Calculated properties

## tetragonal Fe2CoPt (100) surface in I-4m2, 3.6-Å-thick slab
BEEF-vdW results
magnetic moment per atom: 2.05 Bohr magnetons per atom

## cubic NpB12 (001) surface in Fm-3m, 11.1-Å-thick slab
v2-sregTM results
magnetic moment per atom: 0.28 Bohr magnetons per atom

## MnAl, slab cut parallel to the (100) plane, ca. 8 Å thick, in the ordered crystal's own setting, outermost Al sites occupied by Sn
r2SCAN results
magnetic moment per atom: 1.74 Bohr magnetons per atom

## monoclinic GdMnSb2O8 in P2
HISS results
magnetic moment per atom: 0.92 Bohr magnetons per atom

## monoclinic Fe2CoPt3 (001) surface in P2/m, 13.0-Å-thick slab
HISS results
magnetic moment per atom: 1.66 Bohr magnetons per atom

## KEuPdO3 in C2/m, (100) surface, 18.9 Å film
HSE06 results
magnetic moment per atom: 1.00 Bohr magnetons per atom

## tetragonal SrCuMnGe2 (100) surface in I-4m2, 4.2-Å-thick slab
HSE06 results
magnetic moment per atom: 0.80 Bohr magnetons per atom

## tetragonal LaCo2SiP (100) surface in I4mm, 7.9-Å-thick slab
LDA results
magnetic moment per atom: 0.00 Bohr magnetons per atom

## orthorhombic Fe5Si (010) surface in Cmmm, 17.7-Å-thick slab
PBEsol results
magnetic moment per atom: 1.49 Bohr magnetons per atom

## Mn2Al3Si2 in Cm, (010) surface, 7.5 Å film
vdW-DF-cx results
magnetic moment per atom: 0.22 Bohr magnetons per atom

## orthorhombic Pu2Pt in Pnma
optPBE-vdW results
magnetic moment per atom: 3.84 Bohr magnetons per atom

## cubic MnCoPtGa (110) surface in F-43m, 8.4-Å-thick slab
LDA results
magnetic moment per atom: 1.14 Bohr magnetons per atom

## hexagonal FrMnBr3 (10-10) surface in P63/mmc, 19.8-Å-thick slab
r2SCAN+rVV10 results
remark: not the ground state
magnetic moment per atom: 1.00 Bohr magnetons per atom

## rhombohedral CoPt2Ni (11-20) surface in R-3m, 6.7-Å-thick slab
PBEsol results
magnetic moment per atom: 0.86 Bohr magnetons per atom

## hexagonal Co6BGe2 in P-62m
PBEsol results
magnetic moment per atom: 0.59 Bohr magnetons per atom

## TiPdP, (001) film, about 11 Å thick (on the ordered crystal's own axes), with V for the outermost Ti
PBEsol results
magnetic moment per atom: 0.23 Bohr magnetons per atom

## tetragonal Ba2NiN2 in I4/mmm
HSE06 results
magnetic moment per atom: 0.40 Bohr magnetons per atom

## trigonal NaTl2CrCl6 (11-20) surface in P-3m1, 6.9-Å-thick slab
r2SCAN results
magnetic moment per atom: 0.30 Bohr magnetons per atom

## VFe2Zn3 in P4/mmm
PBEsol results
magnetic moment per atom: 0.77 Bohr magnetons per atom

## trigonal Ru2NiCu5 (11-20) surface in P3m1, 3.9-Å-thick slab
HSE06 results
magnetic moment per atom: 0.46 Bohr magnetons per atom

## tetragonal Pt2Ni3 (101) surface in I4/mmm, 7.9-Å-thick slab
r2SCAN results
magnetic moment per atom: 0.65 Bohr magnetons per atom

## orthorhombic Ru5Ir6Co in Immm
vdW-DF2 results
magnetic moment per atom: 0.05 Bohr magnetons per atom

## tetragonal IrCoGa2 (110) surface in P4/mmm, 4.2-Å-thick slab
HSE06 results
magnetic moment per atom: 0.34 Bohr magnetons per atom

## orthorhombic CrPdAs in Pnma
r2SCAN-L results
magnetic moment per atom: 1.03 Bohr magnetons per atom

## Ti3Co2Cu, slab cut parallel to the (110) plane, film thickness ~8 Å
PBEsol results
magnetic moment per atom: 0.05 Bohr magnetons per atom

## Ru3Co3Rh2 in Pmm2
BEEF-vdW results
magnetic moment per atom: 0.60 Bohr magnetons per atom

## orthorhombic Mn6Co5Ga (010) surface in Cmmm, 6.0-Å-thick slab
r2SCAN results
magnetic moment per atom: 2.61 Bohr magnetons per atom

## tetragonal CoNiCu (110) surface in P4mm, 5.2-Å-thick slab
PBEsol results
magnetic moment per atom: 0.84 Bohr magnetons per atom

## trigonal BaIrSbO6 in P312
HISS results
magnetic moment per atom: 0.22 Bohr magnetons per atom

## MnBiS2Br in C2/m
r2SCAN+rVV10 results
remark: not the ground state
magnetic moment per atom: 1.00 Bohr magnetons per atom

## trigonal Rh7Co2 (0001) surface in P-31m, 12.8-Å-thick slab
HSE06 results
remark: not the ground state
magnetic moment per atom: 0.82 Bohr magnetons per atom

## tetragonal Ir2NiO6 (001) surface in P42/mnm, 4.6-Å-thick slab
PBEsol results
remark: doubtful
magnetic moment per atom: 0.21 Bohr magnetons per atom